DFT results

| Formula | System | Functional | Result |
|---|---|---|---|
| c-Si | O at an interstitial site neighboring F at an interstitial site (O_i–F_i), charge -1, Cs symmetry, atom: the defect's F, with 1 Si as neighbours | r²SCAN | highest local vibrational mode (LVM) frequency with only this atom allowed to move 352 cm-1; Einstein wavenumber along the intermediate principal axis (all other atoms fixed) 282 cm-1; lowest vibrational wavenumber from the single-atom partial Hessian (all other atoms frozen) 215 cm-1 |
| 4H-SiC | C self-interstitial neighboring Sc incorporated on the Si sublattice (C_i–Sc_Si), 4H polytype, charge -2, Cs symmetry, atom: the defect's C, with 1 C, 2 Si and 1 Sc as neighbours | r²SCAN | highest local vibrational mode (LVM) frequency with only this atom allowed to move 1190 cm-1; Einstein wavenumber along the intermediate principal axis (all other atoms fixed) 669 cm-1; lowest vibrational wavenumber from the single-atom partial Hessian (all other atoms frozen) 577 cm-1 |
| alpha-quartz SiO2 | O self-interstitial (O_i), charge -1, C1 symmetry, atom: the defect's O, with 2 Si and 1 O as neighbours | RPBE at r2SCAN's lattice | highest local vibrational mode (LVM) frequency with only this atom allowed to move 640 cm-1 |